A Mn dopant on a Ge site in tetragonal germanium(IV) oxide was studied in DFT-r2SCAN (remark: this charge state isn't settled), where its distance from the Mn atom to its nearest neighbour, O (charge -1) equals 1.92 Å and its displacement of the Mn atom from the lattice site (charge -1) equals 0.00 Å.
A Mn dopant on a Ti site in cubic perovskite strontium titanium trioxide was studied in DD-RSH-CAM (remark: this charge state isn't settled), where its distance from the Mn atom to its nearest neighbour, O (charge +3) equals 1.80 Å, its displacement of the Mn atom from the lattice site (charge +3) equals 0.06 Å, its distance from the Mn atom to its nearest neighbour, O (charge 0) equals 1.91 Å, its displacement of the Mn atom from the lattice site (charge 0) equals 0.00 Å, its distance from the Mn atom to its nearest neighbour, O (charge -1) equals 1.93 Å and its displacement of the Mn atom from the lattice site (charge -1) equals 0.00 Å.